DFT results

formula & symmetry & system & functional & remark & result & measured \\
\hline
zinc-blende InSb & F-43m & +3% biaxial strain in the (111) plane & PET-OMat-S (machine-learned potential) & - & mean κ_lat (T = 300 K) 9.308 W m-1 K-1; κL perpendicular to c at room temperature 9.520 W m-1 K-1; lattice thermal conductivity parallel to c (300 K) 8.883 W m-1 K-1; mean phonon thermal conductivity κph at room temperature, excluding phonon-isotope scattering 9.346 W m-1 K-1 & unstrained InSb (F-43m): thermal conductivity = 0.17 W/(cm K) (273 K), thermal conductivity = 0.165 W/(cm K), or 16.5 W/(m K) (298 K), thermal conductivity = 0.18 W/(cm K), or 18 W/(m K) (300 K) \\
tetragonal CdZn2S2Se & I-4m2 & at 2 GPa & PET-OMat-S (machine-learned potential) & - & mean κ_lat (T = 300 K) 12.46 W m-1 K-1; κL perpendicular to c at room temperature 13.54 W m-1 K-1; mean phonon thermal conductivity κph at room temperature, excluding phonon-isotope scattering 13.00 W m-1 K-1 & - \\
magnesium metasilicate post-perovskite & Cmcm & +2% uniaxial strain along [010] & PET-OMat-S+D3(BJ) (machine-learned potential) & - & mean κ_lat (T = 300 K) 15.84 W m-1 K-1; mean phonon thermal conductivity κph at room temperature, excluding phonon-isotope scattering 16.09 W m-1 K-1 & unstrained MgSiO3 (enstatite, Pbca): thermal conductivity = 4.34 W/(m K) (293 K) \\
orthorhombic InAl2N3 & Imm2 & +3.6% biaxial strain in the (001) plane & PET-MAD-S 1.6 (machine-learned potential) & - & mean κ_lat (T = 300 K) 63.63 W m-1 K-1; mean phonon thermal conductivity κph at room temperature, excluding phonon-isotope scattering 63.89 W m-1 K-1 & - \\
orthorhombic copper germanium selenide & - & - & PET-MAD-S 1.6 (machine-learned potential) & - & mean κ_lat (T = 300 K) 5.078 W m-1 K-1; mean phonon thermal conductivity κph at room temperature, excluding phonon-isotope scattering 5.132 W m-1 K-1 & thermal conductivity = 2.4 W/(m K) (polycrystal, 298 K) \\
Mg2BeZn3Te6 & P3m1 & - & r²SCAN & doubtful & mean κ_lat (T = 300 K) 9.051 W m-1 K-1; lattice thermal conductivity parallel to c (300 K) 6.376 W m-1 K-1; mean phonon thermal conductivity κph at room temperature, excluding phonon-isotope scattering 9.390 W m-1 K-1 & - \\
tetragonal Cu2AlInSe4 & I-4 & - & PET-OMAD-S (machine-learned potential) & - & mean κ_lat (T = 300 K) 4.528 W m-1 K-1; κL perpendicular to c at room temperature 4.609 W m-1 K-1; lattice thermal conductivity parallel to c (300 K) 4.366 W m-1 K-1; mean phonon thermal conductivity κph at room temperature, excluding phonon-isotope scattering 4.558 W m-1 K-1 & - \\
Cd3Mg2S5 & R3m & - & r²SCAN & doubtful & mean κ_lat (T = 300 K) 8.954 W m-1 K-1; κL perpendicular to c at room temperature 10.96 W m-1 K-1; lattice thermal conductivity parallel to c (300 K) 4.945 W m-1 K-1; mean phonon thermal conductivity κph at room temperature, excluding phonon-isotope scattering 9.285 W m-1 K-1 & - \\